Cd2GeAs4 (Pnma), In-for-Cd substitution, 1 out of 8 by DFT (LDA) (remark: doubtful) => substitution energy 0.29 eV
NbRuAu (Cmcm), (100) surface, 9.2 Å film by DFT-PBEsol => work function 4.25 eV
La3Fe5O12 (Ia-3d), Sr-for-La substitution, 1 out of 12 by DFT-PBEsol => density of states within about 0.4 eV of the Fermi level 0.424 states/eV per atom, spin polarisation near the Fermi level -88.64 %, net spin moment of the cell 69 μB, largest spin moment on one atom 3.367 μB
LaRh2P2 (Cmme) by DFT-HSE06 => density of states within about 0.4 eV of the Fermi level 0.319 states/eV per atom
ordered Ta1.75Nb0.25N (P3m1), neutral Ta vacancy defect (site 5 of 7), 48-atom cell, μi = μi(pure element) by r2SCAN+SOC (remark: doubtful: it includes the strain energy of another functional's geometry) => formation energy 2.28 eV
ordered Hf0.5Zr0.5Sb0.5As0.5 (P-3m1), neutral As vacancy defect (next to 6 Hf), 32 atoms/cell by optB88-vdW => density of states within about 0.4 eV of the Fermi level 0.492 states/eV per atom
ordered Sn0.375Si0.125Ge0.5C (Fmm2) by DFT (LDA) => mean electron effective mass 0.37 electron masses
iron trigallide (P42/mnm), Pt-for-Fe substitution, 1 out of 8 by DFT-PBEsol (remark: doubtful: the moment doesn't fit the electron count, so bands are partly filled on this k-mesh) => net spin moment of the cell 1.852 μB, largest spin moment on one atom 0.589 μB
RbMgCrBr6 (11-20) surface (P312), 10.0 Å thick layer by DFT-HSE06 => electron affinity 5.10 eV
ZnIn2GeN4 (I-42m), Ag-for-Zn substitution, 1 out of 4 by DFT-r2SCAN => computed gap between filled and empty levels 0.000 eV
Y2CS (11-20) surface (P63/mmc), 7.3 Å thick layer by DFT-HSE06 => mean distance to the nearest neighbour 2.408 Å, distance between the film's outermost nuclei 5.826 Å, shortest distance between two atoms 2.268 Å
LaPdGa5 (P4/mmm), neutral Pd vacancy defect, 28-atom cell, μi = μi(pure element) by PET-OMAD-S (machine-learned potential) => formation energy 2.54 eV
Ti3Si4C7 (R3m) by DFT-HSE06 => computed widest gap near the Fermi level 1.512 eV, computed gap between filled and empty levels 1.512 eV
SrCu2O3 (Cmmm), K-for-Sr substitution, 1 out of 9 by DFT-PBEsol => density of states within about 0.4 eV of the Fermi level 0.300 states/eV per atom
V9Ir (010) surface (C2/m), 8.4 Å thick layer by BEEF-vdW (remark: doubtful: it includes the strain energy of another functional's geometry) => surface energy 2.69 J/m²
Zr5Pb3P (P63/mcm) by DFT-PBEsol => density of states within about 0.4 eV of the Fermi level 0.538 states/eV per atom